Task: estimate the HISS result for N on O's site in amorphous Ga-Zn oxide (Ga:Zn = 1:5) (at an O site originally bonded to Zn at 1.93 Å, Zn at 1.95 Å, Zn at 1.95 Å, Zn at 2.02 Å) (remark: a learned potential made the glass; not checked against measurements, and a related check on crystals missed; a single hole may be bound too weakly; one site in one model).
Answer: correlation energy U 0.49 eV

Task: estimate the r2SCAN+rVV10 result for Zn(iPr)2 adsorbed on hydroxylated α-Al2O3(0001), with 15.3 bridging OH per nm² (molecular adsorption, coverage 0.73 nm⁻²).
Answer: adsorbate charge state from Bader charge analysis (net charge, electron gain negative) -0.03 e and adsorption-induced change in vacuum level, ΔE_vac 0.60 eV

Q: What does rev-vdW-DF2//r2SCAN+rVV10 give for the reaction O-H* + SiMe3(NHSiMe3) → O-SiMe2(NHSiMe3)* + CH4 (first ligand exchange) on a-SiO2 at a surface coverage of 4.1 OH/nm² (calculated in a cell of 1.45 square nanometers) (remark: r2SCAN+rVV10 missed its lab check on barriers; one patch of a glass that a learned potential made)?
A: The barrier height ΔE‡ referenced to the adsorbed reactant state is 1.46 eV, the E_TS relative to the separated reactants is 0.27 eV, the reverse barrier from the adsorbed products is 2.29 eV and the overall kinetic barrier (largest E_later − E_earlier over all pairs of states, counting desorption) is 1.46 eV.

Q: What does PBE0-D3(BJ)//ωB97X-D3(BJ) give for the gas-phase dissociative ionization e⁻ + MgMe → Mg⁺ + CH3 + 2 e⁻ (remark: not checked against measurements)?
A: The 0 K thermochemical threshold energy is 8.69 eV.

Q: What does LAK on r2SCAN geometries give for an O vacancy holding one H (charge 0; as H on metal; the missing O was bonded to 2 In and 1 Ga; nearest metals In at 1.9 Å, Ga at 2.0 Å, In at 2.2 Å, Zn at 3.9 Å and Zn at 3.9 Å) in low-density a-InGaZnO4 (ρ = 5.53 g/cm³) (remark: not checked against measurements; a learned potential made the glass; this form is never the stable one in HSE06)?
A: The square root of the second central moment of the full EPR spectrum due to In, Ga and H hyperfine interactions is 298.9 mT, the standard deviation of the full EPR spectrum due to In, Ga and H hyperfine splittings excluding the largest-contributing nucleus is 176.4 mT and the participation ratio P of the spin distribution (~170-atom cell, whole cell = 1) is 0.052.

Q: What does r2SCAN+rVV10 give for layered hexagonal (held flat) AlN with Lu on 4.17% of the cation sites (stress-free, one quasi-random Al46Lu2N48 cell) (remark: not checked against measurements)?
A: The unit-cell parameter a is 3.315 Å and the c is 4.174 Å.

Task: estimate the detailed balance with unit sticking on RPBE//rev-vdW-DF2 result for I2/CoSi2(111) (Si-terminated) (remark: the same calculation in rev-vdW-DF2 missed its lab check on binding energies; some starts fell apart, so it may be short-lived).
Answer: log10(k_des/s⁻¹) at 200 °C 10.2, log10(k_des/s⁻¹) at 300 °C 11.0 and log10(k_des/s⁻¹) at 400 °C 11.6

Task: estimate the r2SCAN+rVV10 result for the reaction Si-O + HCl → Si-Cl + H-O of one molecule with one Si-O bond in amorphous Si36F8O68 representing fluorosilicate glass (SiOF) with 7 at.% F (single representative site, Si-O length 1.6 Å, attacked Si coordination 3 O + 1 F, leaving O coordination 2 Si, Si-O-Si angle 136 deg, intact molecule beside the bond) (remark: the glass is a bond-switching model).
Answer: net atomic charge on the attacked Si (Bader) 3.27 e, Bader charge q(O) of the leaving atom -1.63 e, Bader charge of the chlorine from the molecule -0.37 e and AIM charge on the hydrogen atom being transferred 0.35 e

Task: estimate the rev-vdW-DF2 result for Al(CH2CHCH2)(CH3)* → Al(CH2CHCH2)* + CH3* on Al/Rh-terminated RhAl(110).
Answer: breaking Al-C bond distance at the TS 2.71 Å, rigid-slab imaginary frequency at the first-order saddle point, given as a positive number 144 cm⁻¹, q_Bader(ads) at the TS 0.41 e and zero-point vibrational energy correction to the forward reaction barrier -0.03 eV

Task: estimate the DFT (r2SCAN) result for a Zn atom (neighbours O at 1.92, 1.96, 1.99 and 2.20 Å; H at 1.69 Å; nearest metal Zn at 2.73 Å; 1.69 Å from the defect) at interstitial H (charge -1; as H on metal; nearest metals Zn at 1.7 Å, In at 1.9 Å, In at 2.6 Å, Zn at 2.7 Å and In at 3.0 Å) in a-In–Ga–Zn–O with cation ratio In:Ga:Zn = 2:1:1 (remark: not checked against measurements; a learned potential made the glass; usually not the lowest form at this charge; without the cell's charged background, about 0.2 eV higher per unit of positive charge; with the core hole its sign may differ).
Answer: initial-state chemical shift of the Zn 1s binding energy from its mean in the defect-free film 0.11 eV and change in the atom's initial-state Zn 1s binding energy on introducing the defect 0.10 eV

Task: estimate the r2SCAN-D4//ωB97X-D3(BJ) result for gaseous Mg(iPr)Cl (name: chloro(isopropyl)magnesium) (remark: not checked against measurements).
Answer: vertical ionization energy 8.42 eV, IE_ad 7.69 eV, adiabatic electron affinity 0.75 eV and E(neutral) − E(anion) at the anion's equilibrium geometry 1.25 eV

Task: estimate the r2SCAN+rVV10 result for vacancy-compensated Sr-doped Hf0.5Zr0.5O2 (monoclinic, P21/c) with 9.38% Sr on cation sites and 4.69% vacancies on O sites (fully relaxed, single Zr15Hf14Sr3O61 SQS) (remark: not checked against measurements).
Answer: min(a_pc, b_pc, c_pc) 5.155 Å, length of the middle pseudocubic axis 5.209 Å and largest pseudocubic lattice parameter 5.304 Å

Q: What does r2SCAN+rVV10 give for a free-standing Hf0.5Zr0.5O2 slab (parent phase: tetragonal P42/nmc, orientation: (100), cation layers: 8) (indexed with a = 3.6 Å, b = 3.6 Å, c = 5.2 Å, alternating Hf/Zr layers, coverage of 1 H2O per 37 Å² surface cell on each side) (remark: not checked against measurements; it may have no barrier to the lower form; sensitive to the arrangement of H; only metastable; the k-mesh can miss a band edge)?
A: The ionisation potential referenced to the higher of the two faces' vacuum levels is 7.63 eV, the ionization energy of the surface with the lower vacuum level is 6.59 eV, the electron affinity χ on the side with the higher vacuum level is 3.20 eV, the electron affinity χ at the face with the lower vacuum level is 2.15 eV and the calculated electronic band gap (counting any surface states) is 4.43 eV.

Task: estimate the LAK on r2SCAN geometries result for an O atom (bonded to 2 In and 1 Zn; 2.77 Å from the defect) at an O vacancy holding one H (charge -1; as H on metal; the missing O was bonded to 3 In and 1 Zn; nearest metals In at 1.8 Å, In at 2.0 Å, Zn at 2.1 Å, In at 3.2 Å and In at 3.4 Å) in amorphous In-Zn-O with In:Zn = 2:1 (remark: such values missed their lab check; a learned potential made the glass; it may ionize in a larger cell; metals trap two of the electrons, and in HSE06 such forms are almost never as stable as charge +1; includes a lasting rearrangement of the glass).
Answer: nuclear quadrupole coupling constant C_Q of ¹⁷O 4.58 MHz

Task: estimate the hybrid DFT (HSE06) result for interstitial H near the GeO2/Ge(001) interface (depth 4.2 Å in Ge (interface 1), bonded to 2 Ge in charge state +1 and to 1 Ge in charge state -1) (remark: one site in one model).
Answer: total spin magnetisation in charge state +1 0.00 μ_B, minimum bond length at the H atom (H–Ge bond), charge state +1 1.664 Å and IAO atomic charge of H for the defect in charge state +1 -0.10 e

Q: What does ωB97M-V/SMD//B3LYP-D4 give for Si-N hydrolysis in Si(OH)3-N(SiH3)2 (SiN cluster model, aqueous, ethylenediamine-assisted) (plus 3 explicit H2O, etchant conc. 1 M, proceeding associatively) (remark: this method missed its lab check; the change with temperature is unreliable; ωB97M-V's Si-N barriers are far below those from measured etch rates)?
A: The ΔG‡ at 80 °C (maximum rise in G from the reactants or any prior minimum) is 75.9 kJ mol⁻¹ and the base-10 logarithm of the per-bond Eyring rate in s⁻¹ at 80 °C and an etchant concentration of 1 mol L⁻¹ is 1.6.